Computed values

When Ag2 Nb1 Ta3 W2 (space group Pmm2) is calculated with hybrid DFT (HSE06), the volume per atom is 17.3 Å³ per atom.

When Cd3Mg2SSe4 (space group R3m) is calculated with DFT (PBEsol), the volume per atom is 26.7 Å³ per atom.

When Mo2 S1 Se2 Te1 (space group P3m1) ((0001) in-plane biaxial strain of +1%) is calculated with rev-vdW-DF2, the volume per atom is 21.3 Å³ per atom.

When Ir4 Li1 Mg1 Sn4 (space group Pmm2) ((001) in-plane biaxial strain of +0.75%) is calculated with DFT (r2SCAN), the a is 4.367 Å, the lattice parameter b is 4.454 Å, the unit-cell parameter c is 9.564 Å, the density is 11.38 g cm⁻³, the avg. NN distance r_NN is 2.678 Å and the shortest bond length from Mg to its first coordination sphere is 2.750 Å.

When Mg1 Na4 Se6 Si2 (space group C2) is calculated with hybrid DFT (HSE06), the volume per atom is 23.6 Å³ per atom.

We ran hybrid DFT (HSE06) on M'-LuTaO4 ((100) in-plane biaxial strain of +1%) and found that its theoretical electronic band gap is 5.73 eV.

We ran PET-OMat-S (machine-learned potential) on Co1 Ir3 (space group I4/mmm) and found that its enthalpy of formation is 0.00 eV atom⁻¹.

When C4H10Br2CuN10 (space group P-1) (under 8 GPa pressure) is calculated with r2SCAN+D3(BJ), the net magnetic moment μ is 0.04 μ_B/atom.

We ran hybrid DFT (HSE06) on Ga2SeSTe (space group Cc) (+4.5% shear strain between [010] and [001]) and found that its theoretical electronic band gap is 2.69 eV.

When Ag1 Mg1 Pd2 (space group Fm-3m) is calculated with DFT (r2SCAN), the density is 9.041 g cm⁻³, the avg. NN distance r_NN is 2.740 Å, the a is 6.329 Å and the shortest interatomic distance involving Pd is 2.740 Å.

When Co1 Ge1 Mn1 Rh1 (space group F-43m) (+2% [111] uniaxial strain) is calculated with PBEsol+DMFT, the theoretical electronic band gap is 0.00 eV.

We ran SevenNet-l3i5 (machine-learned potential) on Ag3 Ti1 Zr2 (space group P4/mmm) and found that its volume per atom is 19.1 Å³ per atom.

When Ag5 Al1 Pd1 (space group P1) is calculated with optPBE-vdW, the D(E) averaged from about 0.2 eV below to about 0.2 eV above E_F is 0.313 states/eV per atom.

When Cd1 Pb5 Se3 Te3 (space group P3m1) ((11-20) in-plane biaxial strain of -4.5%) is calculated with PET-MAD-S 1.6 (machine-learned potential), the volume per atom is 29.9 Å³ per atom.

When PtNi7 (space group P-6m2) is calculated with hybrid DFT (HSE06) (remark: doubtful: the cells may be in different spin or electronic states, so their differences needn't come from the stated change), the net magnetic moment μ is 0.79 μ_B/atom.

When S6 Sn1 Ta2 (space group P1) (P1 site ordering) is calculated with r2SCAN+D3(BJ), the enthalpy of formation is -0.98 eV atom⁻¹.